First-principles data

Q: What does PET-MAD-S 1.6 (machine-learned potential) give for černýite (CCdTS) (at a pressure of 6 GPa)?
A: The frequency of the lowest Γ-point optical mode (negative values denote imaginary frequencies) is 47.19 cm⁻¹.

Q: What does DFT-HSE06 give for TiCs2Se3 in Cmcm (+2% (010) biaxial strain)?
A: The frequency of the lowest Γ-point optical mode (negative values denote imaginary frequencies) is 29.67 cm⁻¹.

Q: What does DFT-PBEsol give for Ru2YSiP in I4mm?
A: The frequency of the lowest Γ-point optical mode (negative values denote imaginary frequencies) is 141.2 cm⁻¹.

Task: estimate the DFT-r2SCAN result for SeO2 (selenium(IV) oxide) in Fdd2.
Answer: frequency of the lowest Γ-point optical mode (negative values denote imaginary frequencies) -108.4 cm⁻¹